crystal	space group	case	functional	remark	Nb 3d core-level binding energy shift relative to substitutional Nb on the Sn site in charge state +1 [eV]
rutile SnO2	P42/mnm	N at the O position adjacent to Nb at the Sn position, charge 0, atom: Nb with 1 N at 1.86 Å and 5 O at 2.02 to 2.19 Å, part of the defect	HSE06 ΔSCF on r2SCAN geometries	such values missed their lab check, which had only other elements	-1.45